Computed values

[r²SCAN] HfZrO4 (space group Pc), F on O's site next to interstitial H, polar orthorhombic phase, Hf and Zr in alternate (001) planes, charge -2, on the O site with 2 Zr at 2.04 to 2.16 Å and 1 Hf at 2.13 Å (remark: such values missed their lab check): initial-state O 1s binding-energy shift from the perfect crystal (one atom 2.2 Å from the defect's centre) = -0.41 eV, initial-state O 1s binding-energy shift from the perfect crystal (one atom 2.5 Å from the defect's centre) = -0.04 eV, initial-state O 1s binding-energy shift from the perfect crystal (one atom 2.6 Å from the defect's centre) = -0.35 eV, initial-state O 1s binding-energy shift from the perfect crystal (one atom 2.8 Å from the defect's centre) = -0.17 eV, initial-state O 1s binding-energy shift from the perfect crystal (one atom 2.9 Å from the defect's centre) = -0.29 eV, initial-state O 1s binding-energy shift from the perfect crystal (one atom 3.0 Å from the defect's centre) = -0.35 eV
[r2SCAN + SOC + Boltzmann transport] NiAs-type CuSn (space group P63/mmc) (remark: the same calculation in r2SCAN missed its lab check): phonon-limited resistivity at 673 K (along a) = 12.9 μΩ cm, phonon-limited resistivity at 673 K (along c) = 17.1 μΩ cm, phonon-limited resistivity at 673 K (averaged over directions) = 14.1 μΩ cm
[PBE0-D3(BJ)//ωB97X-D3(BJ)] the gas-phase ion-pair formation e⁻ + GeClI → GeCl⁺ + I⁻ + e⁻ (remark: not checked against measurements): thermochemical threshold energy at 0 K = 7.28 eV
[r2SCAN + transition-state theory with r2SCAN vibrations] Al3Ta (space group I4/mmm), Ta vacancy, D022 structure (remark: this method missed its lab check on diffusion in compounds; a lower path may exist): log10 of the defect's own diffusion coefficient in cm²/s at 300 °C (in the basal plane) = -39.5
[r2SCAN-D4//ωB97X-D3(BJ)] the gas-phase dissociative ionization e⁻ + RuHF3 → RuF3 + H⁺ + 2 e⁻ (remark: not checked against measurements; a ground state's spin is unsure): thermochemical threshold energy at 0 K = 15.90 eV
[r2SCAN+rVV10] lone Ru adatom on an Si-doped Ru(0001) surface (1/4 of top-layer sites substituted) (remark: this method missed its lab check on metal adatoms; the slab's magnetism may be an artefact; the added element's arrangement is assumed): adsorption energy from the free atom (negative if bound) = -5.323 eV
[r2SCAN with half a core hole] amorphous InGaZnO4 with a low mass density of 5.24 g cm⁻³, O atom (neighbours Zn at 1.96 Å (which has 4 O), Zn at 2.08 Å (4 O), Zn at 2.11 Å (4 O), In at 2.14 Å (5 O)), quenched structure 4, no defects, broadening of 1 eV, energy axis shifted so the ZnO peak matches experiment (remark: such values missed their lab check; a learned potential made the glass): onset of the O K-edge absorption (where the cross-section reaches 0.25 Mb) = 531.60 eV, centroid of the O K-edge absorption (over 528 to 548 eV) = 538.43 eV, peak energy of the O K-edge absorption (1st of 2 peaks) = 536.1 eV, peak energy of the O K-edge absorption (2nd of 2 peaks) = 543.9 eV
[a collision-limit estimate on CCSD(T)//PBE0-D3(BJ)] the gas-phase reaction [BaCl2]2 → 2 BaCl2 (remark: not checked against measurements): log10 of an upper bound on the high-pressure rate constant in s⁻¹ (200 °C) = -7.3, log10 of an upper bound on the high-pressure rate constant in s⁻¹ (300 °C) = -2.7, log10 of an upper bound on the high-pressure rate constant in s⁻¹ (400 °C) = 0.4
[scalar-relativistic r2SCAN] Ca + Rb system (two neutral atoms in free space), lowest electronic state found, relative to the separated-atom limit (remark: not checked against measurements): interaction energy (0.25 Å apart) = 8040.9 eV, interaction energy (0.3 Å apart) = 5267.4 eV, interaction energy (0.35 Å apart) = 3663.6 eV, interaction energy (0.4 Å apart) = 2595.9 eV, interaction energy (0.45 Å apart) = 1833.7 eV, interaction energy (0.5 Å apart) = 1334.5 eV
[LAK + Boltzmann transport] P21/m AuAl(010) with one adsorbed H atom per cell, 160 Å² surface cell, cell with β = 92° (remark: the same calculation in r2SCAN missed its lab check on pure metals; a wider cell would probably scatter more): diffuseness 1 - p of electron scattering (share of drift momentum lost, 0 if specular) = 0.330, added resistivity times thickness per surface of a thick film (averaged over current directions) = 6.72 μΩ cm nm, added resistivity times thickness per surface of a thick film (current along [100]) = 9.40 μΩ cm nm, added resistivity times thickness per surface of a thick film (current perpendicular to [100]) = 4.07 μΩ cm nm, diffuse-scattering cross-section per defect = 15.3 Å², rise in resistivity times thickness over the clean surface's, scaled to one defect per nm² = 3.12 μΩ cm nm
[RPBE on r2SCAN geometries] Mo_W substitutional defect in amorphous W50Si20N30, mean of the per-site values (remark: not checked against measurements; a learned potential made the glass; sites were chosen for an easy hop of the host's atom): binding energy to a neighbouring W vacancy (positive if they attract) = 0.04 eV, barrier to hop into a neighbouring W vacancy = 1.05 eV, activation energy of the vacancy hop relative to W's own (barrier difference less binding) = -0.13 eV
[rev-vdW-DF2//r2SCAN+rVV10] amorphous HfO2 with 6.7 OH per nm², tricarbonyl(trimethylenemethane)ruthenium adsorbed on a full inhibitor layer of butylphosphonic acid (bound by BuPO3H2 + OH* → PC4H10O3* + H2O; 3.3 per nm²), 1.19 nm² cell (remark: not checked against measurements; one patch of a glass that a learned potential made): molecular adsorption energy (negative if bound) = -0.53 eV